Calculated properties

## TiNb2N (P4/nmm), on the lattice of HfNb2N
HSE12s results
theoretical band-gap energy: 0.0 eV

## K2SeSO8 (P1)
PBE0 results
remark: doubtful: it relaxed to a cell whose proportions differ from the given one's by over 8%
theoretical band-gap energy: 6.7 eV

## ordered Sn0.25Si0.75 (Cmcm)
mTASK results
theoretical band-gap energy: 0.8 eV

## Pt3Ru3GeSi2 (P-62m)
GGA-PBEsol results
theoretical band-gap energy: 0.0 eV